Task: estimate the HSE06 ΔSCF on r2SCAN+rVV10 geometries result for a surface Hf atom (bonded to 6 O, and to N of the adsorbate; 3.1 Å below the adsorbate-free surface's top heavy atom) beside the adsorbed product of the step O-H* + O-Hf(NMe2)3* → (O)2Hf(NMe2)2* + HNMe2 (earlier: Hf(NMe2)4 binds at O-H and loses NMe2 as HNMe2) on a-HfO2 (6.7 OH/nm²) (coverage 0.84 × 10¹⁴ cm⁻²) (remark: its lab check passed, but had no case like this; one small patch, and a learned potential made the glass; the product may have lower forms; less sure for a transition metal in a compound).
Answer: core-level Hf 4f7/2 binding-energy shift (relative to the substrate's own line) 0.15 eV